Calculated properties

We ran harmonic transition-state theory on RPBE//rev-vdW-DF2 on the reaction H2* → 2 H* on Ir(111) precovered with 2.5 (EtCp) per nm² (1.61 nm² cell) (remark: it may split as it lands; the saddle is mainly another motion than the bond's breaking) and found that its log10 k_fwd (s⁻¹) at 200 °C is 4.3, its log10 k_fwd (s⁻¹) at 300 °C is 5.6 and its log10 k_fwd (s⁻¹) at 400 °C is 6.5.
When the reaction SiH2* → SiH* + H* (decomposition of an adsorbed fragment; the group's H moves to a surface Si atom that is two bonds from its site) bridging the two atoms of one dimer (Si and Si) on Si(001)-(2×1), otherwise clean, 1 subsurface C atom under the site (periodic surface cell, 2.36 nm²) is calculated with RPBE//r2SCAN+rVV10 (remark: not checked against measurements), the energy change of the reaction is -0.42 eV.
When initially bare TiN(111), ending in Ti, after replacing 6.5 N per nm² by 3 Cl each (0.93 nm² cell) is calculated with r2SCAN+rVV10 (remark: a rebuilt layer, which a real surface needn't reach; from a provisional projection; r2SCAN+rVV10's magnetism here may be an artefact; the slab may be too thin), the Cl-Ti ICOHP (avg.), added Cl attached to 3 Ti is -2.35 eV and the mean BO(Cl–Ti) by ICOBI, added Cl bonded to 3 Ti is 0.35.
We ran r2SCAN with a full core hole on a hydroxyl's O at interstitial H (charge +1) in amorphous InGaZnO4 (cooled at 270 K/ps) (remark: such values missed their lab check; a learned potential made the glass; some sites include a lasting rearrangement of the glass) and found that its average K-edge X-ray absorption threshold of the 3 oxygen sites bound to 1 In, 1 Ga and 1 Zn, taken where the cross section reaches 0.25 Mb with 1 eV broadening and calibration against the measured peak of ZnO is 533.79 eV, its O K-edge XAS centroid (528–548 eV, 1 eV broadening, calibrated to the measured ZnO peak, averaged over 16 sites) is 539.45 eV, its lowest O K-edge XAS centroid among 16 sites (528–548 eV window, 1 eV broadening, aligned to the experimental peak of ZnO) is 539.08 eV, its centroid energy Ec of the O K-edge X-ray absorption spectrum (integration window 528–548 eV, 1 eV broadening, measured ZnO peak as energy calibrant, largest value for 16 sites) is 539.99 eV, its O K-edge NEXAFS centroid variability between sites (1 SD, n = 16) is 0.26 eV and its O K-edge XANES centroid over 528–548 eV, mean of the 3 sites coordinated to 2 In and 1 Zn, with 1 eV broadening and energies calibrated to the measured ZnO peak is 539.31 eV.
When O2 as a molecular interstitial in an amorphous oxide with cation composition In:Ga = 1:5 (void-adjacent site where it sits as triplet O2 in charge state 0, neither O bonded to a metal) is calculated with r2SCAN meta-GGA (remark: a learned potential made the glass; not checked against measurements, and a related check on crystals missed; one site in one model), the trap depth Ec − Et (0/2-) is 0.50 eV, the trap depth Ec − Et (0/1-) is 0.61 eV and the trap depth Ec − Et (1-/2-) is 0.40 eV.
We ran B2GP-PLYP-D3(BJ)//ωB97X-D3(BJ) on gaseous Al(acac)2 (name: bis(acetylacetonato)aluminium) (remark: not checked against measurements; a ground state's spin is unsure) and found that its adiabatic electron affinity is 1.05 eV and its anion VDE is 1.30 eV.
We ran r2SCAN meta-GGA on t-Hf0.5Zr0.5O2:Ca (P42/nmc) with 3.12% Ca on the cation sublattice and 1.56% charge-compensating V_O on the O sublattice (unstressed, disorder represented by a single Zr16Hf15CaO63 quasirandom cell) (remark: not checked against measurements) and found that its computed band gap (counting any defect levels) is 4.5 eV.
When dissociative electron ionisation of an isolated ClCN molecule into CCl⁺, atomic nitrogen and 2 outgoing electrons (parent molecule: cyanogen chloride) is calculated with CCSD(T)//ωB97X-D3(BJ), the thermodynamic energy threshold E_thr at 0 K is 16.57 eV.